{"compound": "ThNi2Ge2", "space_group": "I4/mmm", "system": "(103) surface, no spin", "method": "r2SCAN", "work function [eV]": 4.03}
{"compound": "FeRh4Si2", "space_group": "Pnma", "system": "(101) surface", "method": "r2SCAN", "work function [eV]": 4.43}
{"compound": "ZrPt3", "space_group": "P63/mmc", "system": "(0001) surface", "method": "r2SCAN", "work function [eV]": 5.00}
{"compound": "Sc₂BiTe", "space_group": "P6₃/mmc, hexagonal", "system": "(101̄2) facet", "method": "r2SCAN", "work function [eV]": 3.03}
{"compound": "Li4Ag4In", "space_group": "I4/mmm", "system": "(112) surface", "method": "r2SCAN", "work function [eV]": 3.02}
{"compound": "Zr₂Mn₃Ir", "space_group": "R3̄m, rhombohedral", "system": "(213̄1) facet", "method": "r2SCAN", "work function [eV]": 3.62}
{"compound": "Ti₆Sn₂N", "space_group": "P3̄m1, trigonal", "system": "(0001) facet", "method": "r2SCAN", "work function [eV]": 4.34}
{"compound": "TiW", "space_group": "Fd3̄m, cubic", "system": "(1 0 0) facet", "method": "r2SCAN", "work function [eV]": 3.68}
{"compound": "Ti₅Ir", "space_group": "Cmmm, orthorhombic", "system": "(0 1 0) facet", "method": "r2SCAN", "work function [eV]": 4.37}
{"compound": "Ti₂V₂C₃", "space_group": "R3̄m, rhombohedral", "system": "(101̄7) facet", "method": "r2SCAN+rVV10", "work function [eV]": 4.46}
{"compound": "L12 trinickel aluminide", "system": "(1 1 0) facet", "method": "r2SCAN", "work function [eV]": 4.31}
{"compound": "Pd₁₃Sn₂", "space_group": "P1̄, triclinic", "system": "(0 2 3̄) facet", "method": "RPBE", "work function [eV]": 4.80}
{"compound": "MoB", "space_group": "I41/amd", "system": "(114) surface", "method": "r2SCAN", "work function [eV]": 4.47}
{"compound": "Zr₂VRe₃", "space_group": "P6₃/mmc, hexagonal", "system": "(0001) facet", "method": "r2SCAN", "work function [eV]": 2.73}
{"compound": "V", "space_group": "Im-3m", "system": "(211) surface", "method": "PBEsol", "work function [eV]": 3.99, "expt.": "V (Im-3m): work function = 4.1 eV"}
{"compound": "NiPd₃Si₄", "space_group": "P2₁/m, monoclinic", "system": "(0 1 2) facet, ISPIN = 1", "method": "r2SCAN", "work function [eV]": 4.80}